Simulation summary

crystal & symmetry & method & maximum longitudinal piezoelectric constant e$_{33}$ [C/m2] & maximum longitudinal piezoelectric strain coefficient [pC/N] & g$_{33}$,max [mV m/N] & largest shear component of the piezoelectric tensor d$_{ij}$ [pC/N] & hydrostatic piezoelectric coefficient d$_{h}$ [pC/N] & max. k_t² [%] \\
\hline
Li2BeH4 & Pna21 & DFT-PBEsol & 0.77 & 31.6 & 305.5 & 37.1 & 10.8 & 19.7 \\
PbTiO$_{3}$ & P4mm & DFT (LDA) & 7.06 & 84.9 & 127.9 & 104.7 & 56.2 & 51.0 \\
Ba$_{2}$LaVO$_{6}$ & Cmc2$_{1}$ & DFT-PBEsol & 0.62 & 4.0 & 28.1 & 2.8 & 7.2 & 2.2 \\
Ba5O4(O2) & Cm & DFT-PBEsol & 2.80 & 54.7 & 125.4 & 53.6 & 27.2 & 28.0 \\